r²SCAN run on Ta5W4Mo (space group P4/mmm) finished: average volume per atom = 17 Å3/atom
r2SCAN+rVV10 run on K3Np2ZrS6 (space group C2/m, monoclinic) finished: average volume per atom = 25 Å3/atom
r²SCAN run on YNbCo4B4 (space group P4/mmm, tetragonal) finished: average volume per atom = 11 Å3/atom
r²SCAN run on ScPS (space group Pnma, orthorhombic) finished: average volume per atom = 17 Å3/atom
r²SCAN run on BaSr2Ca9 (space group P4/mmm, tetragonal) finished: average volume per atom = 47 Å3/atom
r2SCAN+U run on CsUBr5 (space group C2/c, monoclinic) finished: average volume per atom = 41 Å3/atom
r²SCAN run on Sr2Ag7Sn (space group P-4m2, tetragonal) finished: average volume per atom = 24 Å3/atom
r2SCAN+rVV10 run on Ba3In2As4 (space group C2/c, monoclinic) finished: average volume per atom = 32 Å3/atom
r²SCAN run on HfTa2Cr8Al (space group P3m1, trigonal) finished: average volume per atom = 14 Å3/atom
r²SCAN run on Sr3Pd7Sn2 (space group R-3m, rhombohedral) finished: average volume per atom = 21 Å3/atom
r²SCAN run on Mg2NiIn (space group P63/mmc, hexagonal) finished: average volume per atom = 18 Å3/atom
r²SCAN run on Ba2Ir2In (space group Immm, orthorhombic) finished: average volume per atom = 27 Å3/atom
r2SCAN+U run on MnGe(SO4)3 (space group R3c, rhombohedral) finished: average volume per atom = 13 Å3/atom
r2SCAN+rVV10 run on ordered FrI0.75Cl0.25 (space group Cmmm, orthorhombic) finished: average volume per atom = 56 Å3/atom
r²SCAN run on FeAl2 (space group Fd-3m, cubic) finished: average volume per atom = 14 Å3/atom
r²SCAN run on Sr5Ru4O15 (space group P-3c1, trigonal) finished: average volume per atom = 13 Å3/atom